Compound	System	Functional	Remark	Distance between Au and its nearest neighbor O in the +4 charge state [Å]	Distance between Au and its nearest neighbor O in the +3 charge state [Å]	Distance between Au and its nearest neighbor O in the +1 charge state [Å]
rhombohedral BaTiO3	Au(i)	HSE06	this charge state isn't settled	1.98	1.97	1.94